DFT results

Within r2SCAN+SOC, the neutral point defect Sc(Hf) in hexagonal ScHfN2 (P63/mmc) (32-atom cell) is found to have a density of states within about 0.4 eV of the Fermi level of 0.256 states/eV per atom. Within optPBE-vdW, tetragonal Ti2ZnSn (P4/mmm) is found to have a density of states within about 0.4 eV of the Fermi level of 0.813 states/eV per atom. tetragonal PtRh2S4 (I41/amd) was studied in PBEsol, where its density of states within about 0.4 eV of the Fermi level equals 0.514 states/eV per atom. Within HISS, the point defect S(Te) (site 5 of 7) in monoclinic HfZr3SeTe7 (Pm) (1 in 14) is found to have a density of states within about 0.4 eV of the Fermi level of 0.080 states/eV per atom. The neutral point defect Sc(i) in orthorhombic ScGe (Pnma) (32-atom cell) was studied in r2SCAN, where its density of states within about 0.4 eV of the Fermi level equals 0.501 states/eV per atom. Within r2SCAN, the point defect S(C) in orthorhombic Sc3CP (Cmcm) (1 in 6) (remark: doubtful: the average over energy may be far from the value at the Fermi level itself, and can even change the other way) is found to have a density of states within about 0.4 eV of the Fermi level of 0.666 states/eV per atom. Within r2SCAN, monoclinic Sr3Hg2SnGe (C2/c) is found to have a density of states within about 0.4 eV of the Fermi level of 0.532 states/eV per atom. Within r2SCAN+SOC, trigonal Nb5WC2N4 (P3m1) is found to have a density of states within about 0.4 eV of the Fermi level of 0.280 states/eV per atom. Within LDA, vanadium incorporated on the Nb sublattice in orthorhombic NbMoB2 (Amm2) (1 in 7) is found to have a density of states within about 0.4 eV of the Fermi level of 0.395 states/eV per atom. A neutral Zr interstitial in ScZrCoGe2 (C2/m) (30-atom cell) was studied in vdW-DF-C09, where its density of states within about 0.4 eV of the Fermi level equals 0.591 states/eV per atom. The point defect Cl(C) in trigonal CV2 (P-3m1) (1 in 9) was studied in HSE12+SOC, where its density of states within about 0.4 eV of the Fermi level equals 0.366 states/eV per atom. The point defect Co(Fe) (site 1 of 3) in orthorhombic Fe3PtPdNi11 (Pmm2) (1 in 6) was studied in r2SCAN, where its density of states within about 0.4 eV of the Fermi level equals 0.817 states/eV per atom, its spin polarisation near the Fermi level equals -66.23 %, its net spin moment of the cell equals 35.37 μB and its largest spin moment on one atom equals 3.264 μB. Within r2SCAN+SOC, N substituting for O (site 4 of 8) in HfTa2TiO8 (Cm) (1 in 24) is found to have a density of states within about 0.4 eV of the Fermi level of 0.201 states/eV per atom. Within LDA, monoclinic Ca4FeNi2C5 (C2/m) (remark: not the ground state) is found to have a density of states within about 0.4 eV of the Fermi level of 0.459 states/eV per atom, a spin polarisation near the Fermi level of -50.09 % and a largest spin moment on one atom of 1.923 μB. monoclinic Nb2Mo2WAl (Cm) was studied in r2SCAN, where its density of states within about 0.4 eV of the Fermi level equals 0.770 states/eV per atom and its energy of mixing from Mo4WAl and Nb4WAl in the C2/m structure equals -3.131 meV/atom. Within PBEsol, monoclinic Co8Si3Ge (Pm) is found to have a density of states within about 0.4 eV of the Fermi level of 1.034 states/eV per atom, a spin polarisation near the Fermi level of -5.55 %, a largest spin moment on one atom of 0.342 μB and an energy of mixing from Co2Si and Co2Ge in the Pnma structure of 5.333 meV/atom.